Calculated properties

tetragonal ScMnRuSi2 (No. 119)
functional: HSE06 hybrid DFT
net magnetic moment μ: 0.6 Bohr magnetons per atom

trigonal La2Pd6Sn (No. 164), (10-11) slab, 11.6 Å film
functional: HSE06 hybrid DFT
theoretical VBM–CBM gap: 0.0 eV

trigonal CdZn3Se2Te2 (No. 156), (11-20) slab, 8.4 Å film
functional: r2SCAN meta-GGA
conduction band minimum below the vacuum level: 3.6 eV

monoclinic H2MgHgO2F2 (No. 6)
functional: r2SCAN meta-GGA
Hill-averaged shear modulus GH: 19.47 GPa
aggregate Young's modulus Y (VRH): 54.21 GPa
isotropic Poisson ratio (VRH): 0.392
longitudinal wave velocity of the polycrystalline aggregate: 4.320 km/s
polycrystalline transverse sound velocity: 1.819 km/s
elastic-constant Debye temperature TD: 279.9 K

tetragonal NaLiInGaS4 (No. 82)
functional: PBEsol+D3
theoretical VBM–CBM gap: 2.5 eV

LaPo (Fm-3m)
functional: rev-vdW-DF2
density of states N(E) averaged over approximately EF ± 0.4 eV: 0.613 states/eV per atom

YIn2SnSe4 (P2/m), Sb substituting for Sn, 1 in 4
functional: HSE06 hybrid DFT
remark: doubtful: it includes the strain energy of another functional's geometry
energy of substitution: 0.2 eV

rhombohedral KNa2SbCl6 (No. 146)
functional: HSE06 hybrid DFT
theoretical widest DOS gap near the Fermi level EF: 4.531 eV
theoretical E_gap (HOMO-LUMO): 4.531 eV